Calculated properties

Within TASK, Y3Fe2Mg (P4/mmm, #123) is found to have a mean density of states in a window of roughly ±0.2 eV centred on E_F of 1.243 states/eV per atom, a spin polarization P close to the Fermi level of -55.03 % and a maximum spin magnetic moment on a single atom of 2.703 Bohr magnetons.
Within HSEsol, Zr2Zn2GaAl (P-6m2) is found to have a mean density of states in a window of roughly ±0.2 eV centred on E_F of 0.332 states/eV per atom.
Within DFT-PBEsol, famatinite Cu3SbS4 (+2% uniaxial strain along [100], other dimensions held) is found to have a mean density of states in a window of roughly ±0.2 eV centred on E_F of 0.292 states/eV per atom, an energy relative to the unstrained structure of 2.497 meV atom⁻¹ and a σ (uniaxial, tension positive) of 2.034 GPa.
V2Ru3Zn (P4/mmm, #123) (-1.6% uniaxial strain along [001]) was studied in DFT-HSE06 (remark: doubtful: the k-mesh, or the interpolation on it, may be too coarse), where its mean density of states in a window of roughly ±0.2 eV centred on E_F equals 0.347 states/eV per atom.